First-principles data

When PtAlSe4 (space group P2/m) is calculated with r²SCAN+rVV10, the Fermi-level DOS including spin-orbit effects is 0.17 per eV per atom.